{"formula": "freestanding HfO₂ membrane with (1̄11) faces and 6 cation layers, derived from the monoclinic P21/c polymorph", "case": "adsorbate-free, 2 In substituted for Hf and 1 O removed per 44 Å² cell, In one cation layer below the outermost", "xc": "one-shot HSE06 on r²SCAN+rVV10 orbitals and geometries", "remark": "the same calculation in r2SCAN+rVV10 missed its lab check; includes a move of the O vacancy to the surface", "In segregation energy relative to the film centre, negative when favourable [eV per In]": -0.270}